ordered Mg$_{0.75}$Cd$_{0.25}$Po in #215; r2SCAN+rVV10; calculated lowest direct bandgap including spin-orbit interaction: 0.51 eV
ZrGeTe$_{3}$Se in #36; r2SCAN+rVV10; calculated lowest direct bandgap including spin-orbit interaction: 0.68 eV
C$_{14}$H$_{10}$O$_{4}$Sn in #2; r2SCAN+rVV10; calculated lowest direct bandgap including spin-orbit interaction: 2.36 eV
PbZnIn$_{2}$O$_{6}$ in #146; r2SCAN; calculated lowest direct bandgap including spin-orbit interaction: 0.91 eV
Na5I4Br in I4/mmm; r2SCAN+rVV10; calculated lowest direct bandgap including spin-orbit interaction: 4.09 eV
Rh$_{3}$TlSnS$_{2}$ in #166; r2SCAN; calculated lowest direct bandgap including spin-orbit interaction: 0.18 eV
Cs$_{2}$TlBi in #11; r2SCAN+rVV10; calculated lowest direct bandgap including spin-orbit interaction: 0.31 eV
LiTl$_{2}$Rh$_{3}$F$_{12}$ in #166; r2SCAN; calculated lowest direct bandgap including spin-orbit interaction: 1.59 eV
LiTl$_{3}$Mo$_{2}$O$_{8}$ in #186; r2SCAN; calculated lowest direct bandgap including spin-orbit interaction: 3.93 eV
AuScSnSeS$_{2}$ in #63; r2SCAN; calculated lowest direct bandgap including spin-orbit interaction: 1.22 eV
sodalite-type Ca$_{4}$Al$_{6}$WO$_{16}$ in #217; r2SCAN; calculated lowest direct bandgap including spin-orbit interaction: 4.50 eV
Sr$_{2}$HfO$_{4}$ in #55; r2SCAN; calculated lowest direct bandgap including spin-orbit interaction: 3.96 eV